Computed values

According to PET-MAD-S 1.6 (machine-learned potential), orthorhombic MgZn2HgSTe3 (#38) has a formation energy per atom of -0.6 eV atom⁻¹.